First-principles data

wurtzite-phase ZnO (0001) layer between two grounded W-terminated WN (0001) contacts, 8 cation planes thick, NiAs-type WN strained to fit the film, single domain by r²SCAN+rVV10 (remark: not checked against measurements) -> lower principal misfit strain in the electrode fitted to the film (+ tensile, − compressive) -1.1 %, electrode ε_1 (higher principal value, matched to film, tensile +) -1.1 %
dicobalt silicide (No. 62), randomly distributed O interstitials, c = 6.2/100 per lattice site, FM starting guess, static ions, averaged over current directions by LDA + Kubo-Greenwood on PBEsol geometries (remark: not checked against measurements; may be somewhat high, as the method gives the perfect crystal a resistivity too; unreliable and perhaps mostly an artifact, as the method gives even the perfect crystal a sizable resistivity; the host has few or slow carriers, so it may be off severalfold; any ferromagnetism of this host is weak, and may not be real) -> spin-up residual resistivity (spin parallel to the initial moments) 260 micro-ohm cm, spin-resolved residual resistivity for spin opposite to the starting magnetization 370 micro-ohm cm
ordered Ga0.25Al0.75P (No. 215), Ag substituting for Ga, alloy with an ordered atomic arrangement by r²SCAN (remark: this charge state isn't settled) -> Ag–P nearest-neighbour bond length for charge +1 2.49 angstrom, Δr(Ag) from the lattice site, q = +1 0.01 angstrom, Ag–P nearest-neighbour bond length for charge 0 2.45 angstrom, Δr(Ag) from the lattice site, q = 0 0.07 angstrom
monoclinic HfO2 (P21/c), Nb on Hf's site next to a vacancy of O, charge +2, spin 1/2, on the O site with 3 Hf at a mean 2.08 Å, about C1 symmetry, nucleus: O with 1 Nb at 2.02 Å and 3 Hf at 2.17 to 2.30 Å, 2.02 Å from the atom with the most spin by PBEsol on HSE06 geometries -> isotropic ¹⁷O hyperfine constant A_iso -7.76 MHz, A_dip(¹⁷O) (A∥ = A_iso + 2A_dip) -3.22 MHz, nuclear quadrupole coupling constant of ¹⁷O 1.42 MHz, local spin population from Voronoi analysis 0.023 electrons
H/Si(111) (1 ML, on-top sites), ordered monolayer of the alkene C13H24 (Si-H* + R-CH=CH2 → Si-CH2CH2R*, R = undec-10-enyl), grafting density 3.13 molecules/nm², 2 per simulation cell by rev-vdW-DF2 (remark: this kind of calculation missed its lab check) -> monolayer thickness (top atom of the uncoated surface to top atom of the molecules, excluding H) 10.6 angstrom
amorphous ternary oxide containing indium and zinc in a mole ratio of 1 to 5, O atom (of a hydroxyl; neighbours Zn at 1.99 Å (which has 4 O), Zn at 2.04 Å (4 O), Zn at 2.10 Å (5 O); H at 0.966 Å; 0.97 Å from the defect) at interstitial H (charge +1; as a hydroxyl; nearest metals Zn at 2.3 Å, Zn at 2.4 Å, Zn at 2.4 Å, Zn at 2.5 Å and Zn at 2.9 Å), broadening width 1 eV, energies corrected to reproduce the experimental peak in ZnO by r²SCAN with a full core hole (remark: such values missed their lab check; a learned potential made the glass; includes a lasting rearrangement of the glass) -> O K-edge onset energy (σ = 0.25 Mb) 533.33 eV, intensity-weighted mean energy of the O K-edge absorption (528–548 eV) 539.59 eV, O K-edge XANES peak energy (peak 1 of 5) 535.5 eV, position of the 2nd of 5 oxygen K-edge absorption peaks 538.5 eV, energy of the 3rd of 5 peaks in the O K-edge XAS spectrum 540.1 eV, X-ray absorption peak energy E_p (O K edge, 4th of 5 peaks) 542.9 eV
H/Ge(111) at a coverage of one H on every top-layer Ge atom, etch step (*Ge)GeH(OH)2 → *GeH + Ge(OH)2(g) (Ge(OH)2 leaving), supercell cross-section 1.25 nm² by transition-state theory on RPBE//r²SCAN+rVV10 (remark: r2SCAN+rVV10 missed its lab check on barriers) -> log₁₀ k at 25 °C (barrier crossing, k in s⁻¹) -13.8, log₁₀ k at 250 °C (barrier crossing, k in s⁻¹) -2.1, log₁₀ k at 600 °C (barrier crossing, k in s⁻¹) 4.2
aqueous InCl2(H2O)-OIn(OH)2(H2O) + H2O2 reaction (In–O cleaved, etchant O–O bond preserved, In2O3 cluster model), 3 additional explicit water molecules, 1 M etchant, pathway in which the metal first binds the incoming group by r²SCAN-D4/SMD//B3LYP-D4 (remark: this method missed its lab check; the metal has fewer neighbors than in many solids, so may react far more easily than its film; the metal may hold too few waters; ωB97M-V's barriers on metals are below measured ones; forms with a further bridge, which can be much lower, were left out) -> ΔG‡(25 °C, largest rise from reactants or any earlier minimum) 33.5 kJ/mol, log10 of the pseudo-first-order Eyring rate constant per bond in s⁻¹ at 25 °C and 1 mol/L etchant 6.9
Al-terminated NiAl(100) with an adlayer of CH3CH(CH2)CH3, cell cross-section 1.0 nm^2 by RPBE//rev-vdW-DF2 (remark: not checked against measurements) -> average formation energy per adsorbate at a coverage of 1.0 nm⁻², relative to gas-phase CH4 and H2 2.66 eV, average formation energy per adsorbate at a coverage of 2.0 nm⁻², relative to gas-phase CH4 and H2 2.70 eV, average formation energy per adsorbate at a coverage of 3.0 nm⁻², relative to gas-phase CH4 and H2 2.73 eV, average formation energy per adsorbate at a coverage of 4.0 nm⁻², relative to gas-phase CH4 and H2 2.92 eV, average formation energy per adsorbate at a coverage of 5.0 nm⁻², relative to gas-phase CH4 and H2 3.48 eV
solid In(C4H10NO)(Me)2 (C4H10NO has SMILES CNCCC[O-]), P21 molecular solid, Z(prim) = 2, packing assumed isostructural with the Ga analogue (hypothetical) by r²SCAN+rVV10//rev-vdW-DF2 (remark: the same calculation in rev-vdW-DF2 missed its lab check on differences between like compounds; melting and decomposition are ignored; the real compound may be bridged, and far less volatile) -> log₁₀(P_sat/Pa) at 100 °C -0.4
a-In–Ga–Zn–O with cation ratio In:Ga:Zn = 3:2:1, O atom (bonded to 3 In; to 2 In and 1 Ga without the defect; 2.27 Å from the defect) at an O vacancy (charge 0; the missing O was bonded to 2 In and 2 Ga; nearest metals Ga at 1.7 Å, Ga at 1.8 Å, In at 2.0 Å, In at 2.4 Å and In at 3.5 Å) by r²SCAN (remark: such values missed their lab check; a learned potential made the glass; includes a lasting rearrangement of the glass) -> ¹⁷O quadrupole coupling constant (C_Q) 5.51 MHz, asymmetry parameter of the nuclear quadrupole interaction 0.81
polar orthorhombic (Pca21) Hf0.5Zr0.5O2, (101) film at +2% biaxial strain, one quasi-random Hf16Zr16O64 cell, uniform polarization reversal with oxygen crossing the cation planes, through Pbcm by r²SCAN (remark: not checked against measurements) -> switching barrier E_b 193.3 meV per formula unit, ½ΔP on switching, c-axis component 72.2 μC cm⁻²
diamond(111), with one H on each top C atom, after adsorbing 2.3 H per nm², 0.88 nm^2 surface supercell by r²SCAN+rVV10 (remark: a rebuilt layer, which a real surface needn't reach) -> ⟨q_Bader⟩, added H, CN_C = 1 -0.01 e, ⟨d(H–C)⟩ for added H bonded to 1 C 1.069 angstrom
layered hexagonal (held flat) Al0.67Sc0.33N with Zn on 4.17% of the cation sites and Hf on 4.17% of the cation sites, stress-free, one quasi-random Al28Sc16Hf2Zn2N48 cell by HSE06 on r²SCAN+rVV10 geometries (remark: this method missed its lab check) -> calculated band gap E_g (counting any defect levels) 2.61 eV
NH adlayer on the Al/Cu-terminated (001) surface of η2-CuAl (axis setting b < c < a), cell cross-section 1.23 nm^2 by rev-vdW-DF2 (remark: not checked against measurements; the surface itself rearranges; at best metastable in rev-vdW-DF2) -> average formation energy per adsorbate at a coverage of 8.9 nm⁻², relative to gas-phase NH3 and H2 -0.69 eV
heavily Zn-doped γ-InSe (R3m), [Zn] = 1.1×10²¹ cm⁻³ (6.25% of In sites), bulk, neutral dopants in a periodic supercell, site with 3 Se and 1 In neighbors below the layer midplane (along z), pristine r2SCAN+rVV10 lattice constants, 3m site symmetry, SOC neglected by LAK on r²SCAN+rVV10 geometries (remark: the same calculation in HSE06 missed its lab check; another form is close in energy, and other methods may prefer it) -> calculated doping-induced band gap change between the host-like band edges -0.095 eV
transition state for gas-phase oxidative addition of CH4 to Mo(CH2CHCHCH2)2 to give MoH(CH2CHCHCH2)2(CH3), 2-step reaction in the singlet state, step 2 by ωB97X-D3(BJ) -> modulus of the imaginary frequency ω‡ 745 cm-1, Hirshfeld charge of the first reactant fragment 0.06 e
O/Ag(111) with 10.4 O atoms nm⁻² adsorbed on the originally clean surface, reaction H2O(g) → O(surface) + H2(g), 0.86 nm^2 surface supercell by r²SCAN+rVV10 (remark: this method missed its lab check; a rebuilt layer, which a real surface needn't reach) -> mean reaction energy between zero coverage and this coverage 1.93 eV
α-cristobalite SiO2(101) containing 4.9 Si–H bonds per nm², O atom (in C5H9O2; bonded to C, and to Si of the surface; accepting an H bond from O) of reacted acetylacetone (enol) (turned into C5H9O2 (with H from the slab, on Si)), coverage = 0.61/nm2 by HSE06 ΔSCF on r²SCAN+rVV10 geometries (remark: not checked against measurements; other products may be lower) -> O 1s binding energy minus that of O bonded to C in gaseous acetylacetone 0.34 eV
gaseous ZrCpCl2, name: dichloro(cyclopentadienyl)zirconium by binary-encounter-Bethe (BEB) theory on G0W0 levels//ωB97X-D3(BJ) (remark: not checked against measurements) -> electron-impact ionization rate constant (Maxwellian EEDF, T_e = 2 eV) 1e-15 m³/s, electron-impact ionization rate constant (Maxwellian EEDF, T_e = 3 eV) 6.6e-15 m³/s, electron-impact ionization rate constant (Maxwellian EEDF, T_e = 5 eV) 3.8e-14 m³/s, electron-impact ionization rate constant (Maxwellian EEDF, T_e = 10 eV) 1.8e-13 m³/s
rock salt AlN with B on 4.17% of the cation sites and La on 4.17% of the cation sites, stress-free, one quasi-random Al44B2La2N48 cell by GGA-PBEsol (remark: not checked against measurements) -> lattice parameter a 4.131 angstrom
the aqueous cleavage of the Sn-O bond of SnF3-OSi(OH)3 (a cluster model of a silicate of Sn) by H2O2 (keeping its O-O bond), 3 further explicit waters, etchant at 1 mol/L, a path on which the metal first binds the new group by PBE0-D3(BJ)/SMD//B3LYP-D4 (remark: this method missed its lab check; the change with temperature is unreliable; the metal has fewer neighbors than in many solids, so may react far more easily than its film; the metal may hold too few waters; ωB97M-V's barriers on metals are below measured ones; forms with a further bridge, which can be much lower, were left out) -> log10 of the pseudo-first-order Eyring rate constant per bond in s⁻¹ at 80 °C and 1 mol/L etchant 2.5
reaction Ir(cod)(Cp)* → Ir(Cp)* + cod* on Ir(211) precovered with 7.7 NH per nm², 1.82 nm² cell, cod: 1,5-cyclooctadiene by optB88-vdW//rev-vdW-DF2 (remark: the same calculation in rev-vdW-DF2 missed its lab check on clean surfaces' barriers; DFT didn't follow the whole path) -> E_a,app (from the gas-phase reactant) 1.05 eV
added Ni atom in a-SnO2, in charge state +3, mean value across supercells by r²SCAN (remark: not checked against measurements; a learned potential made the glass; a saddle is unconfirmed; a lower path may be missing) -> ΔE‡ for 10 Å migration from the lowest-energy site 3.18 eV